Calculated properties

formula & symmetry & case & method & remark & result & lab value \\
\hline
SnPt$_9$Zr$_2$ & P4/mmm & neutral Pt vacancy (site 2 of 4), 24-atom simulation cell & optB88-vdW & - & density of electronic states g(E) within roughly 0.4 eV on either side of the Fermi level 0.254 states/eV per atom & - \\
Ru (ruthenium) & R$\bar{3}$m & (11$\bar{2}$0) facet, 6.7 Å slab & GGA-PBEsol & - & vacuum work function 4.6 eV & Ru (hcp, P63/mmc): work function 4.71 eV (298 K) \\
SrZn2Sn2 & P21/m & (100) surface, 14.0 Å film & GGA-PBEsol & - & E$_{surf}$ 0.7 J m-2 & - \\
Zn$_8$PdZr$_3$ & Cm & neutral Zr vacancy (next to 3 Pd, 12 Zn and 1 Zr), 36-atom supercell, referenced to the pure elements & r²SCAN+SOC & doubtful: it includes the strain energy of another functional's geometry & formation energy 2.5 eV & - \\
ordered Ga$_{0.25}$Al$_{0.75}$Sb & I$\bar{4}$2m & substitutional Sn on the Sb site, 1/20 substitution & GGA-PBEsol & - & theoretical maximum bandgap in the neighbourhood of the Fermi energy 0.672 eV; theoretical E$_{LUMO}$ − E$_{HOMO}$ 0.000 eV & - \\
AgYS$_2$ & - & thin film exposing the (001) face, about 12 Å thick, orientation given in the ordered crystal's axes, with oxygen in place of the outermost sulfur & HISS & - & ionization potential (IP) 4.0 eV & - \\
NiRu$_2$Ba$_3$O$_9$ & P$\bar{3}$m1 & - & PBEsol+DMFT & not the ground state & long-time d-shell moment in the paramagnet (maximum over sites) 2.287 μ_B; largest equal-time local magnetic moment of any d shell 2.622 μ_B & - \\
Pd7SnP2Te2 & I4/mmm & As substituting for Te, 1 in 4 & HSEsol & doubtful: the average over energy may be far from the value at the Fermi level itself, and can even change the other way & density of electronic states g(E) within roughly 0.4 eV on either side of the Fermi level 0.279 states/eV per atom & - \\
MoPAs(010) surface & Cmc2$_1$ & 11.5 Å slab & r²SCAN & - & mean nearest-neighbor separation 2.371 angstrom; separation of the film's two opposite outermost atomic planes 10.50 angstrom; shortest interatomic distance 2.278 angstrom & - \\
Ga$_2$CuPd$_3$(110) surface & P4/mmm & 8.9 Å slab & r²SCAN+SOC & doubtful: it includes the strain energy of another functional's geometry & E$_{surf}$ 1.0 J m-2 & - \\
VCu$_2$Se$_4$ & P$\bar{4}$2m & - & r²SCAN+D3(BJ) & - & enthalpy of formation -0.4 eV atom⁻¹ & - \\
CrRh3 & - & (100) film, about 8 Å thick, with Ga for the outermost Cr & GGA-PBEsol & - & vacuum work function 4.9 eV & - \\
Mo$_4$C$_3$ & R3m & neutral Mo vacancy (site 3 of 4), 28-atom simulation cell & r²SCAN & - & density of electronic states g(E) within roughly 0.4 eV on either side of the Fermi level 0.547 states/eV per atom & - \\
Y$_3$Te$_2$S$_2$ & C2/m & - & OFR2 & - & density of electronic states g(E) within roughly 0.2 eV on either side of the Fermi level 0.269 states/eV per atom & - \\
Pt$_2$La$_3$Si$_4$ & C2/m & - & MS-B86bl & - & density of electronic states g(E) within roughly 0.4 eV on either side of the Fermi level 0.571 states/eV per atom & - \\
RhFeTi$_4$(101) surface & P4/mmm & 5.7 Å slab & r²SCAN & - & E$_{surf}$ 2.4 J m-2 & - \\
Hf$_5$Te$_4$(110) surface & I4/m & 7.5 Å slab & N12 & - & theoretical E$_{gap}$ 0.0 eV & - \\
Ni$_3$Co$_3$Fe$_4$ & Pm & neutral Co vacancy (next to 4 Co, 2 Fe and 6 Ni), 40-atom supercell, referenced to the pure elements & r²SCAN & doubtful: the cells may differ in a second way, such as a distortion that only some of them made, so their differences needn't come from the stated change & formation energy 1.1 eV & - \\
PtIr$_2$Sc$_4$(10$\bar{1}$1) surface & R$\bar{3}$m & 3.8 Å slab & r²SCAN & - & vacuum work function 2.5 eV & - \\
Zr$_3$C$_2$S & P6$_3$/mmc & substitutional Si on the C site, 1/16 substitution & SevenNet-0 (machine-learned potential) & - & substitutional energy 1.9 eV & - \\
Ti6MoCo5 & Immm & - & r²SCAN & - & density of electronic states g(E) within roughly 0.4 eV on either side of the Fermi level 0.560 states/eV per atom; spin polarization ratio near the Fermi energy 53.21 %; maximum site-projected spin moment 1.337 μ_B & - \\
Ag2CuSiS4 & I-4 & Co substituting for Cu, 1 in 4 & GGA-PBEsol & - & density of electronic states g(E) within roughly 0.4 eV on either side of the Fermi level 0.495 states/eV per atom; spin polarization ratio near the Fermi energy 6.32 %; net spin magnetic moment per cell 2.649 μ_B; maximum site-projected spin moment 1.938 μ_B & - \\
SrB$_2$C$_2$ & I4/mcm & - & evGW0@r²SCAN & - & theoretical E$_{gap}$ 0.9 eV & - \\
ordered Mg$_{0.5}$Zn$_{0.5}$Sc(110) surface & P4mm & 8.9 Å slab & GGA-PBEsol & - & density of electronic states g(E) within roughly 0.2 eV on either side of the Fermi level 1.175 states/eV per atom & - \\
CsMo3S3 & P63/m & (0001) surface, 4.4 Å film & HSE & - & theoretical direct gap E$_g$,dir 0.800 eV & - \\
CuSr & R$\bar{3}$m & - & GGA-PBEsol & - & theoretical E$_{gap}$ 0.0 eV & - \\
Sb6SeS5 & P1 & - & rev-vdW-DF2 & - & cell volume per atom 27 Å³ per atom & - \\
ZnAlNO & Pca21 & - & r²SCAN & - & median energy of optical excitations 9.493 eV & - \\
ordered PtS$_{0.25}$Se$_{1.5}$Te$_{0.25}$ & Cm & neutral Se vacancy (site 4 of 6), 24-atom supercell, referenced to the pure elements & r²SCAN+rVV10 & - & formation energy 1.9 eV & - \\
PbRb$_2$O$_3$(100) surface & Pnma & 9.1 Å slab & r²SCAN & - & EA 3.7 eV & - \\
Mn$_2$Te$_3$(10$\bar{1}$1) surface & P6$_3$/mcm & 8.1 Å slab & GGA-PBEsol & - & vacuum work function 4.5 eV & - \\
RuNi$_7$ & P$\bar{6}$m2 & - & MACE-MPA-0 (machine-learned potential) & - & enthalpy of formation 0.1 eV atom⁻¹ & - \\